[HISS] wurtzite AlN in P63mc, Be-H pair (Be_Al–H_i), net spin 1 μB at charge -1 and 0 μB at charge -2 (remark: one charge is never the lowest (negative U); the pair isn't bound at some charges): mass-weighted displacement ΔQ between charge states -1 and -2 = 1.53 amu^½ Å, maximum ionic displacement between the -1 and -2 charge states = 0.34 Å